Calculated properties

Crystal & Symmetry & Case & Functional & Remark & Result \\
\hline
Cr$_{5}$Te$_{6}$Se$_{2}$ & C2/m, #12 & vanadium-for-chromium substitution (next to 1 Cr, 1 Se and 5 Te), 1 out of 10 & r²SCAN & - & lattice parameter a 12.40 Å; length of lattice vector b 7.801 Å; unit-cell parameter c 8.982 Å; ⟨d⟩ from the doped site to its 7 NNs 2.793 Å; relative variation of the volume per atom -0.172 % \\
PdAg4Sn & C2/m & (010) surface, 6.4 Å film & r²SCAN+SOC & - & vacuum work function 4.35 eV \\
Cs$_{2}$NaCrF$_{6}$ & Fm$\bar{3}$m, #225 & - & HSE06 & - & calculated largest energy gap near the Fermi level 5.735 eV; calculated ε(lowest unoccupied) − ε(highest occupied) 5.735 eV; largest on-site spin moment 2.597 μ_B \\
TbAgTe$_{2}$ & P$\bar{4}$2$_{1}$m, #113 & - & LDA & not the ground state & net spin moment 1.51 μB/atom \\